First-principles data

[PBE0-D3(BJ)] gas-phase reaction MgI2 → MgI + I (remark: not checked against measurements): DH_298 (bond dissociation enthalpy) = 316.7 kJ mol⁻¹, reaction entropy at 298 K and 1 bar = 128 J/(mol K)
[ωB97M-V//PBE0-D3(BJ)] gas-phase reaction Cu(acnac)2 → Cu(acnac) + acnac, acnac: 4-methylamino-3-penten-2-onato (remark: not checked against measurements): DH_298 (bond dissociation enthalpy) = 277.2 kJ mol⁻¹, free energy change ΔG for the reaction at 298 K, 1 bar = 213 kJ mol⁻¹, free energy change ΔG for the reaction at 500 K, 1 bar = 169 kJ mol⁻¹, free energy change ΔG for the reaction at 700 K, 1 bar = 126 kJ mol⁻¹
[r²SCAN-D4//PBE0-D3(BJ)] the gas-phase reaction Sn(tBu)4 → Sn(tBu)3 + tBu: DH_298 (bond dissociation enthalpy) = 201.1 kJ mol⁻¹
[PBE0-D3(BJ)] gas-phase reaction PF5 → PF4 + F: DH_298 (bond dissociation enthalpy) = 521.6 kJ mol⁻¹, reaction entropy at 298 K and 1 bar = 159 J/(mol K)
[PBE0-D3(BJ)] gas-phase reaction CoCl2(C2H4) → CoCl2 + C2H4 (remark: this method missed its lab check): DH_298 (bond dissociation enthalpy) = 55.3 kJ mol⁻¹, reaction entropy at 298 K and 1 bar = 112 J/(mol K)
[CCSD(T)//PBE0-D3(BJ)] gas-phase reaction GaCl2(OMe) → GaCl(OMe) + Cl (remark: not checked against measurements): DH_298 (bond dissociation enthalpy) = 412.6 kJ mol⁻¹
[r²SCAN-D4//PBE0-D3(BJ)] gas-phase reaction SiF(OMe)3 → Si(OMe)3 + F: DH_298 (bond dissociation enthalpy) = 666.8 kJ mol⁻¹
[ωB97M(2)//PBE0-D3(BJ)] gas-phase reaction CrCl3 → CrCl2 + Cl: DH_298 (bond dissociation enthalpy) = 294.4 kJ mol⁻¹
[PBE0-D3(BJ)] the gas-phase reaction InPh3 → InPh2 + Ph (remark: not checked against measurements): DH_298 (bond dissociation enthalpy) = 302.0 kJ mol⁻¹, reaction entropy at 298 K and 1 bar = 201 J/(mol K)
[CCSD(T)//PBE0-D3(BJ)] gas-phase reaction Nb(nPr)Cl4 → NbCl4 + nPr (remark: not checked against measurements): DH_298 (bond dissociation enthalpy) = 165.4 kJ mol⁻¹
[ωB97M-V//PBE0-D3(BJ)] the gas-phase reaction Cu(dmp)2 → Cu(dmp) + dmp, dmp: 3-dimethylaminopropyl (remark: not checked against measurements): DH_298 (bond dissociation enthalpy) = 203.2 kJ mol⁻¹, free energy change ΔG for the reaction at 298 K, 1 bar = 135 kJ mol⁻¹, free energy change ΔG for the reaction at 500 K, 1 bar = 88 kJ mol⁻¹, free energy change ΔG for the reaction at 700 K, 1 bar = 41 kJ mol⁻¹
[r²SCAN-D4//PBE0-D3(BJ)] the gas-phase reaction BiCl → Bi + Cl (remark: not checked against measurements; spin-orbit coupling is treated only roughly): DH_298 (bond dissociation enthalpy) = 302.7 kJ mol⁻¹
[ωB97M(2)//PBE0-D3(BJ)] the gas-phase reaction MnF → Mn + F: DH_298 (bond dissociation enthalpy) = 450.2 kJ mol⁻¹
[PBE0-D3(BJ)] gas-phase reaction SnMe3(NHiPr) → SnMe3 + NHiPr (remark: not checked against measurements): DH_298 (bond dissociation enthalpy) = 283.5 kJ mol⁻¹, reaction entropy at 298 K and 1 bar = 185 J/(mol K)
[CCSD(T)//PBE0-D3(BJ)] the gas-phase reaction CoCp(chd) → CoCp + chd, chd: 1,3-cyclohexadiene (remark: not checked against measurements; a large T1 diagnostic; the program warned about an electronic state): DH_298 (bond dissociation enthalpy) = 330.1 kJ mol⁻¹
[ωB97M-V//PBE0-D3(BJ)] the gas-phase reaction ZnH(nPr) → ZnH + nPr (remark: this method missed its lab check): DH_298 (bond dissociation enthalpy) = 285.9 kJ mol⁻¹, free energy change ΔG for the reaction at 298 K, 1 bar = 239 kJ mol⁻¹, free energy change ΔG for the reaction at 500 K, 1 bar = 206 kJ mol⁻¹, free energy change ΔG for the reaction at 700 K, 1 bar = 174 kJ mol⁻¹
[ωB97M(2)//PBE0-D3(BJ)] the gas-phase reaction GeH3(iBu) → GeH3 + iBu: DH_298 (bond dissociation enthalpy) = 320.7 kJ mol⁻¹
[ωB97M(2)//PBE0-D3(BJ)] the gas-phase reaction ZnF(OH) → ZnF + OH (remark: not checked against measurements): DH_298 (bond dissociation enthalpy) = 407.4 kJ mol⁻¹
[PBE0-D3(BJ)] the gas-phase reaction Zr(OMe)4 → Zr(OMe)3 + OMe (remark: not checked against measurements): DH_298 (bond dissociation enthalpy) = 447.0 kJ mol⁻¹, reaction entropy at 298 K and 1 bar = 185 J/(mol K)
[r²SCAN-D4//PBE0-D3(BJ)] gas-phase reaction SnI3 → SnI2 + I: DH_298 (bond dissociation enthalpy) = 114.9 kJ mol⁻¹
[ωB97M-V//PBE0-D3(BJ)] gas-phase reaction SbMe2(NEtMe) → SbMe2 + NEtMe (remark: not checked against measurements): DH_298 (bond dissociation enthalpy) = 217.1 kJ mol⁻¹, free energy change ΔG for the reaction at 298 K, 1 bar = 161 kJ mol⁻¹, free energy change ΔG for the reaction at 500 K, 1 bar = 122 kJ mol⁻¹, free energy change ΔG for the reaction at 700 K, 1 bar = 84 kJ mol⁻¹
[CCSD(T)//PBE0-D3(BJ)] gas-phase reaction Si2H6 → SiH2(SiH3) + H: DH_298 (bond dissociation enthalpy) = 371.6 kJ mol⁻¹
[ωB97M(2)//PBE0-D3(BJ)] gas-phase reaction Ti(NMe2)3(OSiH3) → Ti(NMe2)3 + OSiH3 (remark: not checked against measurements): DH_298 (bond dissociation enthalpy) = 532.6 kJ mol⁻¹
[ωB97M-V//PBE0-D3(BJ)] gas-phase reaction SnCl2(thf) → SnCl2 + THF, thf: tetrahydrofuran (remark: not checked against measurements): DH_298 (bond dissociation enthalpy) = 85.5 kJ mol⁻¹, free energy change ΔG for the reaction at 298 K, 1 bar = 37 kJ mol⁻¹, free energy change ΔG for the reaction at 500 K, 1 bar = 2 kJ mol⁻¹, free energy change ΔG for the reaction at 700 K, 1 bar = -32 kJ mol⁻¹